Simulation summary

Al1 As2 Ga5 N4 (space group P3m1, No. 156) by PET-MAD-S 1.6 (machine-learned potential) → volume 14.4 Å3/atom
FeCoNi2 (space group P4/mmm), -2% biaxial strain in the (001) plane by OFR2 → volume 10.4 Å3/atom
Au2 Hg1 Sc1 Si2 (space group P-6m2, No. 187), ε_biax = +4.5% in the (0001) plane, all other strains zero by HLE17 → density of states within about 0.2 eV of the Fermi energy 0.325 states/eV per atom
Ge1 O5 Y2 (space group Cmc21, No. 36), (001) in-plane biaxial strain of +2% by GGA-PBEsol → strain energy per atom 7.461 meV/atom, mean in-plane stress σ∥ (positive = tensile) 4.352 GPa
Al1 Na1 O4 Sn1 (space group I-4, No. 82) by r²SCAN → electron band mass 0.46 mₑ
Co1 Pt1 Rh2 (space group I-4m2, No. 119) by rMS-RPBEl → density of states within about 0.2 eV of the Fermi energy 1.196 states/eV per atom, average electron speed at the Fermi level 2.814 10⁵ m/s, spin polarization near the Fermi level -26.03 %, maximum local spin moment 2.088 μB
Ba2 Pd3 (space group Immm, No. 71), constrained to the Sr2Pd3 lattice by GGA-PBEsol → density of states within about 0.2 eV of the Fermi energy 0.291 states/eV per atom
Li2InGaSe4 (space group I-4) by r²SCAN → frequency of the lowest Γ-point optical mode (negative values denote imaginary frequencies) 69.70 cm-1, mean electronic dielectric constant ε∞ 5.338, directionally averaged long-wavelength refractive index 2.311, signed birefringence (nε − nω) 0.082
Al7 Pt1 (space group C2/m, No. 12) by EAM (force field) → bulk modulus 103 GPa
Nb2PtPd3 (space group Pmm2) by GGA-PBEsol → frequency of the lowest Γ-point optical mode (negative values denote imaginary frequencies) 77.58 cm-1, λep 0.368, electronic mean free path ℓ at 300 K 7.991 nm
K2 Pd1 Se2 (space group Immm, No. 71) by PBEsol+DMFT → calculated VBM–CBM gap 0.98 eV
ordered Ge0.25Si0.75 (space group R3m, No. 160) by evGW@r2SCAN → calculated VBM–CBM gap 1.16 eV
C2 Ca1 Mg1 N4 (space group P2/m, No. 10) by LDA (remark: doubtful: it includes the strain energy of another functional's geometry) → alloy formation enthalpy from the R-3m parent compounds MgCN2 and CaCN2 22.55 meV/atom
YSc2AlN4 (space group Cmmm), +3.6% biaxial strain in the (010) plane, other dimensions held by GGA-PBEsol → strain energy per atom 38.59 meV/atom, mean in-plane stress σ∥ (positive = tensile) 13.80 GPa
Ta2W3Mn (space group R-3m) by GGA-PBEsol (remark: without LO-TO splitting) → highest optical phonon frequency at Γ 334 cm-1
WMoS4 (space group Amm2) by r2SCAN+D3(BJ) → frequency of the lowest Γ-point optical mode (negative values denote imaginary frequencies) 150.7 cm-1
Hf1 N6 Ti5 (space group P-3m1, No. 164) by GGA-PBEsol → phonon-limited in-plane resistivity ρab at 300 K 17.59 μΩ·cm, phonon contribution to the c-axis resistivity at 300 K 17.17 μΩ·cm, λep 0.673, electronic mean free path ℓ at 300 K 4.303 nm
ordered Hf1.5Ti0.5Rh (space group P4/mmm, No. 123) by HSE06 → volume 18.0 Å3/atom
In1 N6 Sc2 Y3 (space group C2/m, No. 12) by r²SCAN (remark: doubtful) → electron band mass 0.35 mₑ
Cu1 Hf1 In1 Ni1 (space group F-43m, No. 216), (001) in-plane biaxial strain of -3% by HSE06 → frequency of the lowest Γ-point optical mode (negative values denote imaginary frequencies) 135.2 cm-1
ordered Ge0.625Sn0.375 (space group R3m, No. 160) by HSE06 → ΔHf 0.06 eV/atom
Cd5 S1 Se1 Te3 (space group R3m, No. 160), +1.6% [0001] uniaxial strain, lateral dimensions fixed by GGA-PBEsol (remark: without LO-TO splitting) → highest optical phonon frequency at Γ 260 cm-1
Sb3 Sc4 Se1 (space group Cmmm, No. 65) by OFR2 → volume 23.6 Å3/atom
In3GaN2As2 (space group Amm2) by PET-OMAD-S (machine-learned potential) → volume 20.0 Å3/atom
N2 W1 Zn1 (space group P63mc, No. 186) by r²SCAN → lattice constant a 2.917 angstrom, c-axis length 11.45 angstrom, ρ_calc 10.91 g/cm3, mean nearest-neighbour distance 1.989 angstrom
In2 Lu1 N4 Sc1 (space group P2/m, No. 10) by r²SCAN → direction-averaged hole mass mh (harmonic mean) 0.422 mₑ
Pb3 S6 Sn2 Zn1 (space group C2/m, No. 12) by SevenNet-l3i5 (machine-learned potential) (remark: without LO-TO splitting) → highest optical phonon frequency at Γ 313 cm-1
In1 P1 (space group P42/mnm, No. 136) by GFN1-xTB (tight binding) → energy difference ΔE with respect to the zincblende phase 86.32 meV/atom
Cu2 Ge1 Pd3 (space group Cmmm, No. 65), -2% [010] uniaxial strain by PET-MAD-S 1.6 (machine-learned potential) (remark: without LO-TO splitting) → highest optical phonon frequency at Γ 213 cm-1
Mg3Pb4S7 (space group R-3m), +0.75% uniaxial strain along [0001] by r²SCAN → strain energy per atom 0.361 meV/atom, axial stress under uniaxial loading (tensile positive) 0.667 GPa
NiPdZn2As2 (space group P-4m2) by HSE12s → density of states within about 0.2 eV of the Fermi energy 0.219 states/eV per atom, arithmetic mean of the Voigt and Reuss shear moduli 27.58 GPa, Hill Young's modulus EH 76.65 GPa, C11 153.7 GPa, C12 84.97 GPa, C13 102.2 GPa
Mo1 Ni2 P2 (space group P-3m1, No. 164) by GGA-PBEsol → product of resistivity and electron mean free path along the c direction 71.58 10⁻¹⁶ Ω m², Voigt-Reuss-Hill Poisson ratio ν_VRH 0.351, longitudinal acoustic velocity (polycrystalline average) 6.573 km s⁻¹, speed of sound (shear waves, polycrystal) 3.148 km s⁻¹, elastic Debye temperature θD 450.5 K